{"formula": "polar orthorhombic (Pca21) HfO2 with Gd on 6.25% of the cation sites and F on 3.12% of the anion sites", "case": "stress-free, one quasi-random Hf30Gd2O62F2 cell", "xc": "DFT (LDA)", "remark": "not checked against measurements", "bulk modulus (Voigt–Reuss–Hill average) [GPa]": 232, "Hill shear modulus, G_H [GPa]": 113}
{"formula": "gas-phase reaction Al(CH3)2Cp → Al(cyclo[CCHCHCHCH])(CH3) + CH4", "xc": "r²SCAN+rVV10//PBE0-D3(BJ)", "remark": "not checked against measurements", "enthalpy change for the reaction at 298 K [kJ/mol]": 203.6}
{"formula": "gas-phase dissociation Cu(NEt2)⁻ → Cu⁻ + NEt2", "xc": "ωB97M-V//ωB97X-D3(BJ)", "remark": "not checked against measurements", "dissociation energy at 0 K [eV]": 1.63}
{"formula": "host-network oxygen near the interface of a-InGaZnO₄ covered by a-Al₂O₃", "case": "2.5 Å into the amorphous InGaZnO4 from interface 2, total charge +1, reaction: O-H → H on another O, sought towards the channel's middle", "xc": "r²SCAN + transition-state theory with a kT/h prefactor", "remark": "one path at one site in one model; not checked against measurements", "common logarithm of the zero-point-corrected back-reaction rate in s⁻¹ at 125 °C": 7.5, "common logarithm of the zero-point-corrected back-reaction rate in s⁻¹ at 400 °C": 10.0}
{"formula": "gallium zinc oxide (amorphous, 1 Ga per 1 Zn)", "case": "O atom (bonded to 1 Ga and 3 Zn; 3.53 Å from the defect) at interstitial H (charge -1; as a hydroxyl; nearest metals Ga at 2.4 Å, Zn at 2.4 Å, Zn at 2.7 Å, Zn at 3.1 Å and Zn at 3.2 Å)", "xc": "DFT-r2SCAN", "remark": "such values missed their lab check; a learned potential made the glass; metals trap two of the electrons, and in HSE06 such forms are almost never as stable as charge +1; includes a lasting rearrangement of the glass", "¹⁷O quadrupole coupling constant (C_Q) [MHz]": 4.30, "η (EFG)": 0.36}
{"formula": "CH₃CHC(O)CHCCHC* dissociation to CH₂CHC(O)CHCCHC* + H* at the (0001) surface of ruthenium", "xc": "harmonic transition-state theory on optB88-vdW//rev-vdW-DF2", "remark": "the same calculation in rev-vdW-DF2 missed its lab check on barriers", "log10(k_f/s⁻¹) at 200 °C": 9.5, "log10(k_f/s⁻¹) at 300 °C": 10.1, "log10(k_f/s⁻¹) at 400 °C": 10.5, "log10 of the reverse rate constant in s⁻¹ at 300 °C, per site at unit coverages": 5.9}
{"formula": "antipolar Pbca Hf₀.₅Zr₀.₅O₂ (100) slab in vacuum (4 cation layers)", "case": "indices based on a 10.0 × 5.2 × 5.1 Å unit cell, layered Hf/Zr ordering, bare surfaces", "xc": "r²SCAN+rVV10", "remark": "not checked against measurements", "in-plane polar displacement of cations relative to anions at the film centre (magnitude) [Å]": 0.027, "absolute value of the out-of-plane polar displacement u_OOP (cations relative to anions, slab centre) [Å]": 0.000}
{"formula": "HF adsorbed on Si(110), with one H on each top Si atom", "case": "coverage 0.80 per nm², intact", "xc": "RPA+rSE@PBEsol//r²SCAN+rVV10", "remark": "not checked against measurements", "adsorption energy E_ads (negative = exothermic) [eV]": -0.13}
{"formula": "Ni3Si", "sg": "Pm-3m", "case": "Ni on Si's site", "xc": "r²SCAN + dilute-defect thermodynamics", "remark": "not checked against measurements; it's magnetic in only some functionals", "E_f,eff (low T, stoichiometric composition) [eV]": 1.05}
{"formula": "gaseous SiH(NMe2)3", "case": "name: tris(dimethylamino)silane (3DMAS)", "xc": "ωB97M-V without VV10//ωB97X-D3(BJ)", "remark": "not checked against measurements", "mean static electronic polarizability volume α′ [Å3]": 19.0}
{"formula": "a-InGaZnO₄ (low density, 4.75 g/cc)", "case": "O atom (bonded to 1 In and 2 Ga; 3.95 Å from the defect) at interstitial H (charge +1; as a hydroxyl; nearest metals In at 2.8 Å, In at 2.8 Å, Ga at 2.8 Å, In at 2.9 Å and Ga at 2.9 Å)", "xc": "DFT-r2SCAN", "remark": "not checked against measurements; a learned potential made the glass; without the cell's charged background, about 0.2 eV higher per unit of positive charge; with the core hole its sign may differ", "initial-state oxygen 1s core-electron binding energy minus its mean value in the film without defects [eV]": -0.04, "initial-state ΔBE(O 1s) vs. the same atom without the defect [eV]": 0.07}
{"formula": "the gas-phase reaction GaCl2(NiPr2) → GaCl2(NHiPr) + propene", "xc": "r²SCAN-D4//PBE0-D3(BJ)", "remark": "not checked against measurements", "ΔH(298 K) of reaction [kJ/mol]": 67.8}
{"formula": "gas-phase reaction Si(NMe2)4 + HF → SiF(NMe2)3 + HNMe2", "xc": "CCSD(T)//PBE0-D3(BJ)", "remark": "not checked against measurements", "ΔH(298 K) of reaction [kJ/mol]": -89.3}
{"formula": "thermal ABC-type ALD of Mo₃Si (A = Mo(C₆H₆)₂, B = SiHCl₃, C = H₂) on Si-terminated Mo₃Si(110)", "case": "doses: 10 Pa for 2 s then 100 Pa for 10 s then 100 Pa for 10 s, with 5 s purges", "xc": "a mean-field microkinetic model on rev-vdW-DF2 (worse than guessing on published processes)", "remark": "this model missed its lab check; the model has no sink for the precursor's carbon, so any that stays limits growth; some by-products' volatility is assumed; no growth of Mo3Si, with solid SiC favoured; that may be false, as this functional puts deposition too far uphill; the lack of growth may be false, as a ligand can't leave in the model", "net per-cycle Mo growth at 100 °C [atoms/nm²]": 0.00, "net per-cycle Si growth at 100 °C [atoms/nm²]": 0.00}
{"formula": "gaseous Au(PF3)", "case": "name: (trifluorophosphine)gold", "xc": "ωB97M-V//ωB97X-D3(BJ)", "remark": "not checked against measurements", "vertical ionisation energy (VIE) [eV]": 7.31, "adiabatic ionisation energy [eV]": 7.12, "vertical electron affinity EA_v [eV]": 0.92, "EA_ad [eV]": 1.90}
{"formula": "gaseous Mn(CO)⁺", "case": "septet, cation of: carbonylmanganese", "xc": "ωB97X-D3(BJ)", "Mn-C internuclear distance [Å]": 2.540}